Within GFN1-xTB (tight binding), monoclinic In4N3P (No. 8) is found to have a cell volume per atom of 19.6 A^3/atom.